Calculated properties

At the DFT-PBEsol level, a Pt dopant on a Co site (PtCo) in IrCoLa (space group Imma) (doped with 8.33% platinum) shows a density of electronic states g(E) within roughly 0.4 eV on either side of the Fermi level of 1.112 states/eV per atom. At the r2SCAN+D3(BJ) level, Sn$_{3}$Ti$_{2}$Se$_{10}$ (space group P$\bar{1}$) shows a density of electronic states g(E) within roughly 0.4 eV on either side of the Fermi level of 0.247 states/eV per atom. At the DFT-PBEsol level, La2ScRh4Ge3 (space group C222) shows a density of electronic states g(E) within roughly 0.4 eV on either side of the Fermi level of 0.609 states/eV per atom. At the mBEEF level, a neutral Ni vacancy (site 3 of 3) in MoNi7 (space group P-6m2) (24-atom cell) shows a density of electronic states g(E) within roughly 0.4 eV on either side of the Fermi level of 1.379 states/eV per atom. According to rVV10, TiGe2 (space group Pnma) has a density of electronic states g(E) within roughly 0.4 eV on either side of the Fermi level of 0.372 states/eV per atom. According to DFT-PBEsol, Ca3Ni7B2 (space group C2/m) has a density of electronic states g(E) within roughly 0.4 eV on either side of the Fermi level of 0.409 states/eV per atom. At the DFT-HSE06 level, a neutral S vacancy in AlSnS2 (space group R-3m) (28-atom cell) shows a density of electronic states g(E) within roughly 0.4 eV on either side of the Fermi level of 0.110 states/eV per atom. According to DFT-r2SCAN, GaAlPt$_{2}$Ag$_{2}$ (space group Pm) has a density of electronic states g(E) within roughly 0.4 eV on either side of the Fermi level of 0.241 states/eV per atom and a mixing energy relative to Ag$_{4}$AlGa and Pt$_{4}$AlGa in the Pmc21 structure of -83.44 meV atom⁻¹. At the DFT-HSE06 level, a Ta dopant on a Ti site (TaTi) in A15 IrTi$_{3}$ (site fraction 1/24) (remark: doubtful: the cells may differ in a second way, such as a distortion that only some of them made, so their differences needn't come from the stated change) shows a density of electronic states g(E) within roughly 0.4 eV on either side of the Fermi level of 0.777 states/eV per atom. At the DFT-PBEsol level, a neutral Al-site vacancy (VAl) (12-fold site) in Al$_{5}$CoCr (space group P4/mmm) (28-atom simulation cell) shows a density of electronic states g(E) within roughly 0.4 eV on either side of the Fermi level of 0.555 states/eV per atom, a spin polarisation in the vicinity of the Fermi level of 16.48 %, a total magnetization of the cell of 9.129 μB and a maximum local spin moment of 2.276 μB. According to HSEsol, a neutral Si-site vacancy (VSi) (site 2 of 7) in Sn$_{4}$GeSi$_{7}$ (space group Cm) (36-atom simulation cell) has a density of electronic states g(E) within roughly 0.4 eV on either side of the Fermi level of 0.129 states/eV per atom. According to r2SCAN+rVV10, a Mn dopant on a Co site (MnCo) in delafossite CoPdO$_{2}$ (space group R$\bar{3}$m) (site fraction 1/7) has a density of electronic states g(E) within roughly 0.4 eV on either side of the Fermi level of 0.316 states/eV per atom, a spin polarisation in the vicinity of the Fermi level of 4.11 %, a total magnetization of the cell of 3.307 μB and a maximum local spin moment of 2.786 μB. At the DFT-PBEsol level, a neutral Ag-on-Sn antisite in Ag2SnBiTe4 (space group P2/m) (32-atom cell) shows a density of electronic states g(E) within roughly 0.4 eV on either side of the Fermi level of 0.404 states/eV per atom. According to LDA (VWN), Ga$_{3}$Pt$_{5}$ (space group Pbam) has a density of electronic states g(E) within roughly 0.4 eV on either side of the Fermi level of 0.303 states/eV per atom. According to DFT-r2SCAN, PbLa$_{3}$C (space group Pm$\bar{3}$m) has a density of electronic states g(E) within roughly 0.4 eV on either side of the Fermi level of 0.533 states/eV per atom. According to vdW-DF2, a neutral S-site vacancy (VS) (site 2 of 4) in Pt$_{2}$S$_{2}$SeTe (space group Cm) (36-atom simulation cell) has a density of electronic states g(E) within roughly 0.4 eV on either side of the Fermi level of 0.276 states/eV per atom.